Compound	System	Method	Remark	Result
Au(111) (clean surface)	ordered monolayer of the sulfonic acid C4H10O3S (R-SO3H → RSO3* + ½ H2, R = butyl), 3.43 × 10¹⁴ molecules/cm², 1 per cell	rev-vdW-DF2	without the herringbone reconstruction	number of gauche bonds in the tails 0 per cell; mean number of bonds to the surface 2 per molecule; mean bond length from the molecule's O to the surface's Au 2.29 Å
bare β-Mo2N-type tetragonal W2N(001)	ordered monolayer of the thiol C4H10S (R-SH → RS* + ½ H2, R = butyl), 3.64 × 10¹⁴ molecules/cm², 2 per cell	rev-vdW-DF2	-	number of gauche bonds in the tails 0 per cell; mean number of bonds to the surface 3 per molecule; mean bond length from the molecule's S to the surface's W 2.73 Å